First-principles data

We ran PBE+D3 on a 2D sheet of SnSSe (space group P3m1) (3-layer slab) (remark: doubtful) and found that its IP is 5.97 eV.

We ran RPBE on a Ga-on-Al substitution in NbRu2Al (space group P4/mmm) (dopant: Ga, 25%) and found that its density of states N(E) averaged over approximately EF ± 0.4 eV is 0.335 states/eV per atom.

We ran optB86b-vdW on Se substituting for P in Al2NP (space group C222) (under +0.8% of biaxial strain in the (110) plane (on the ordered crystal's own axes), 1 in 8) (remark: doubtful: it includes the strain energy of another functional's geometry) and found that its substitution energy E_sub is -0.45 eV.

When a neutral Si interstitial in α-diplatinum silicide (Si-rich environment, 24 atoms per supercell) is calculated with PBE (remark: doubtful: it includes the strain energy of another functional's geometry), the energy of formation is 2.86 eV.

When Ti2Mo2CN(100) surface (space group I-4m2) (4.2 Å thick film) is calculated with r²SCAN, the work function is 3.88 eV.

We ran PET-MAD-S 1.6+D3(BJ) (machine-learned potential) on a 2D sheet of Bi2Sb4Se6Te3 (space group C2/m) (thickness 1 layer) and found that its formation energy from the elements is -0.20 eV per atom.

When PtNiGeSi(100) surface (space group Pmn21) (8.7 Å thick film) is calculated with PBEsol, the mean nearest-neighbour distance is 2.344 angstrom, the z_max − z_min of the slab's atomic positions is 7.306 angstrom and the minimum nearest-neighbour distance is 2.215 angstrom.

Experimentally, Fe0.5Ni0.5 (alloy, Fm-3m) has a saturation moment per atom of 1.56 μB (single crystal, 300 K, disordered, volume magnetization). When FeNi (space group Pm-3m) is calculated with PBE, the magnetic moment per atom is 1.71 μB/atom.